First-principles data

## bare Rh(111), surface Rh atom (bonded to 9 Rh, and to Cl of the adsorbate; level with the adsorbate-free surface's top heavy atom; one of 3 alike) beside reacted SiMe3Cl (split into C2H6Si (on Rh), CH3 (on Rh) and Cl (on Rh)), coverage 1.01 per nm²
PBEsol ΔSCF on r2SCAN+rVV10 geometries results
remark: its lab check passed, but had no case like this; other products may be lower
Rh 3d5/2 binding energy (referenced to the Fermi level, calibrated to one measured line): 306.86 eV
Rh 3d5/2 binding energy shift relative to the substrate peak: -0.36 eV